Calculated properties

crystal	space group	case	functional	remark	result	measured
BaH$_{2}$O$_{7}$Br$_{2}$	C2/c, monoclinic	Se$_{\mathrm{O}}$ defect (site 4 of 4), 1 in 14	DFT (LDA)	-	calculated widest gap near the Fermi level 2.430 eV; calculated gap between filled and empty levels 2.430 eV	-
In3Ga5As8	Pm	neutral In vacancy (site 1 of 3), 32-atom cell	DFT (r2SCAN)	-	calculated widest gap near the Fermi level 0.294 eV; calculated gap between filled and empty levels 0.000 eV	-
alpha-Mg$_{2}$C$_{3}$	-	Ag$_{\mathrm{Mg}}$ defect, 1 in 16	DFT-PBEsol	doubtful: the moment doesn't fit the electron count, so bands are partly filled on this k-mesh	calculated widest gap near the Fermi level 1.301 eV; calculated gap between filled and empty levels 0.000 eV	-
AgGa$_{3}$As$_{2}$Se$_{2}$	P-4m2, tetragonal	Al$_{\mathrm{Ga}}$ defect (next to 2 As and 2 Se), 1 in 12	hybrid DFT (HSE06)	-	calculated widest gap near the Fermi level 1.051 eV; calculated gap between filled and empty levels 1.051 eV	-
GaSeS	P1, triclinic	-	r2SCAN+D3(BJ)	-	calculated widest gap near the Fermi level 1.133 eV; calculated gap between filled and empty levels 1.133 eV	-
Ga$_{2}$Al$_{5}$As$_{7}$	R3m, rhombohedral	neutral Al$_{\mathrm{Ga}}$ defect (site 1 of 2), 42-atom cell	hybrid DFT (HSE06)	-	calculated widest gap near the Fermi level 1.965 eV; calculated gap between filled and empty levels 1.965 eV	-
BiSbSe$_{3}$	Pmn2$_{1}$, orthorhombic	-	DFT (LDA)	-	calculated widest gap near the Fermi level 0.684 eV; calculated gap between filled and empty levels 0.684 eV	-
Ge4SeTe3	Cm	neutral Ge-on-Te antisite (site 2 of 3), 32-atom cell	TASK	-	calculated widest gap near the Fermi level 0.345 eV; calculated gap between filled and empty levels 0.000 eV	-
Li$_{2}$In$_{2}$STe$_{3}$	C2, monoclinic	-	RS-DDH	-	calculated widest gap near the Fermi level 2.459 eV; calculated gap between filled and empty levels 2.459 eV	-
KB$_{3}$H$_{8}$	Cmcm, orthorhombic	-	hybrid DFT (HSE06)	-	calculated widest gap near the Fermi level 7.017 eV; calculated gap between filled and empty levels 7.017 eV	-
ZrRhSb	F-43m, cubic	Hf$_{\mathrm{Zr}}$ defect, 1 in 8	DSH	-	calculated widest gap near the Fermi level 1.344 eV; calculated gap between filled and empty levels 1.344 eV	-
KMgH9C2O10	P-1	neutral H interstitial, 46-atom cell	hybrid DFT (HSE06)	-	calculated widest gap near the Fermi level 5.000 eV; calculated gap between filled and empty levels 5.000 eV; net spin moment of the cell 1 μB; largest spin moment on one atom 0.696 μB	-
Ta2VO6	P42/mnm	-	r2SCAN+D3(BJ)	not the ground state	calculated widest gap near the Fermi level 0.334 eV; calculated gap between filled and empty levels 0.334 eV	-
α-PbO2	Pbcn	-	M05-2X	doubtful	calculated widest gap near the Fermi level 3.073 eV; calculated gap between filled and empty levels 3.073 eV	PbO2 (β, P42/mnm): optical gap = 1.7 eV
CsRbNa2Se2	P4mm	neutral Na interstitial, 24-atom cell	hybrid DFT (HSE06)	-	calculated widest gap near the Fermi level 2.626 eV; calculated gap between filled and empty levels 0.000 eV	-
Li2BF5	Fddd	Ge substituting for B, 1 in 4	DD-r2SCANH	doubtful	calculated widest gap near the Fermi level 6.529 eV	-